{"compound": "tetragonal manganese indium aluminum sulfide MnInAlS₄", "space_group": "I4̄, #82", "method": "r2SCAN", "magnetic moment per atom [μB per atom]": 0.0}
{"compound": "BaPtO3", "space_group": "Pm-3m", "method": "r2SCAN", "calculated bandgap [eV]": 0.0}
{"compound": "monoclinic nickel manganese indium oxide NiMnIn₂O₆", "space_group": "P2₁/c, #14", "method": "r2SCAN+U, with PBEsol+U's ε∞", "top of the phonon spectrum at Γ with the LO–TO correction applied [cm^-1]": 677, "refractive index for light polarised along the slowest principal axis": 2.68}
{"compound": "LiNbO3-type zinc metastannate", "space_group": "R3c, #161", "method": "PBEsol, with the gap widened to HSE06's", "electronic part of the relative permittivity after widening the bandgap to that of HSE06": 4.2, "static dielectric constant with the band gap corrected to the HSE06 value": 16.8}
{"compound": "orthorhombic bismuth titanium niobium oxide BiTiNbO₆", "space_group": "Pna2₁, #33", "method": "HSE06", "average volume per atom [Å^3/atom]": 12}
{"compound": "CaNi2Ge2", "space_group": "I4/mmm", "method": "r2SCAN", "r2SCAN square-wire resistivity ρ (w = 8 nm, T = 300 K, any SOC correction included) [uOhm cm]": 26.6, "τ_Drude (300 K, r2SCAN, SOC-corrected where applicable) [fs]": 9.4, "electrical resistivity due to phonon scattering at 77 K in the Ziman approximation, using r2SCAN with any correction for spin-orbit interaction [uOhm cm]": 3.26, "ω_p (r2SCAN + SOC correction, if any) [eV]": 5.34, "temperature coefficient of the phonon-limited resistivity at 300 K (r2SCAN, with any spin-orbit correction) [% per K]": 0.356, "ρ_max/ρ_min over directions (r2SCAN, SOC-corrected where applicable)": 1.15}
{"compound": "rocksalt yttrium monotelluride", "space_group": "Fm3̄m, #225", "system": "wavelength: 800, thickness: 10", "method": "PBEsol", "minimum ħω_p over polarizations [eV]": 5.85, "ratio of the second-largest to the largest principal plasma energy": 1, "R(800 nm) [%]": 68, "quasi-static Q_LSPR (−ε_1/ε_2) at 800 nm": 1.55, "CIE L*": 52, "redness (a*)": 23}
{"compound": "triclinic Cr₅P₄O₁₆", "space_group": "P1̄, #2", "method": "HSE06", "remark": "without scattering by spins", "HSE06 lattice thermal conductivity in the a direction at 300 K from the phonon BTE [W/(m K)]": 4.17, "HSE06 phonon thermal conductivity in the b direction at 300 K from Boltzmann transport theory [W/(m K)]": 4.29, "HSE06 lattice thermal conductivity κ_lat in the c direction at 300 K from the phonon Boltzmann equation [W/(m K)]": 3.52, "mean lattice contribution to the thermal conductivity at 300 K with all elements monoisotopic (Boltzmann equation, HSE06) [W/(m K)]": 4.10, "HSE06 BTE lattice thermal conductivity κ_L in the best-conducting direction at 300 K [W/(m K)]": 4.71}
{"compound": "rhombohedral ScMg₂SbO₆", "space_group": "R3, #146", "method": "Boltzmann equation in r2SCAN", "r2SCAN BTE coherent share of κ_lat at 300 K [%]": 2.46, "r2SCAN Boltzmann-transport lattice thermal conductivity anisotropy (highest/lowest direction) at 300 K": 1.03, "κ_lat along the lowest-conductivity axis (T = 300 K, r²SCAN) [W/(m K)]": 11.76, "mean ratio of phonon line width to phonon frequency at 300 K (DFT-BTE, r2SCAN) [%]": 1.12, "Tr(κ_L)/3 at 300 K from DFT (r2SCAN) and the Boltzmann transport equation [W/(m K)]": 11.99}
{"compound": "Ta", "space_group": "Im-3m", "method": "r2SCAN, for the best-conducting or the mean polarisation", "remark": "above a zero of ε1 at 2.15 eV that is too damped to count", "first plasmon energy E_p (best-conducting or mean polarisation) [eV]": 21.90}
{"compound": "triclinic CuFe₂P₃O₁₂", "space_group": "P1̄, #2", "method": "r2SCAN+U", "magnetic moment per atom [μB per atom]": 0.0}
{"compound": "orthorhombic potassium pentazolate(130) surface", "space_group": "Cmcm, #63", "method": "r2SCAN", "surface formation energy [J m-2]": 0.0}